{"compound": "CoP₄O₁₁ (cobalt ultraphosphate)", "space_group": "P2₁/c, monoclinic", "method": "r2SCAN+U", "remark": "the magnetic order is undecided", "largest atomic magnetic moment [μB]": 2.66, "μ_0M_s [T]": 0.17}